First-principles data

| Crystal | Space group | Method | Result |
|---|---|---|---|
| VOF3 | P21/c | r2SCAN+rVV10 | effective hole mass for density of states calculations 19 m_e; VB effective density of states at room temperature 2.1e+21 cm^-3; VB1–VB2 splitting 0.00 eV |
| KLaMo₂O₈ | P-3m1 | r2SCAN shifted to the HSE06 gap | lowest photon energy with direct absorption coefficient α_dir ≥ 1 μm⁻¹ 5.68 eV; calculated blueshift of the absorption onset from the bandgap 0.04 eV; lowest photon energy with direct absorption coefficient α_dir ≥ 10 μm⁻¹ 5.81 eV; linear absorption coefficient (direct transitions, 589 nm) 0.00 per μm; ideal solar cell efficiency for a 0.5 μm thick absorber with direct absorption only 0.0 % |